Compound & Space group & Theory & Remark & Energy of mixing from La2OSe2 and La2OS2 in the P21/c structure [meV/atom] \\
\hline
La$_8$O$_4$SeS$_7$ & P1 & PBE+D3(BJ) & doubtful: it includes the strain energy of another functional's geometry & 5.226 \\